With DFT (PBEsol), we obtain for Nb hopping along the Ir/TiN coincidence interface (Ir(111) ∥ TiN(111), Ti-terminated) (matched at 16:13 surface cells, rotated by 13.9°, TiN strained by 0.8% and 0.8%) (remark: the same calculation in r2SCAN missed its lab check; an idealized interface; metastable, as the host can rebuild around the defect) a migration energy of the Nb–vacancy pair on Ir sites along [-101] of 2.96 eV and a migration energy of the Nb–vacancy pair on Ir sites along [1-21] of 2.96 eV.